Computed values

Crystal & Symmetry & Functional & Electric field gradient Vzz at Ba [×10²¹ V/m²] & Ba quadrupolar asymmetry parameter ηQ & abs(CQ) for Ba [MHz] & Highest ν_NQR(Ba) [MHz] & Electric field gradient Vzz at Hf [×10²¹ V/m²] & Hf quadrupolar asymmetry parameter ηQ \\
\hline
Ba2NpHfO6 & C2/m & r2SCAN+U & -4.52 & 0.57 & 25.8 & 13.6 & -1.74 & 0.78 \\